| formula | symmetry | theory | remark | volume [Å³/atom] |
|---|---|---|---|---|
| Nb5Mo intermetallic | Cmmm | HSE | doubtful: it relaxed to a cell whose proportions differ from the given one's by over 8% | 17.4 |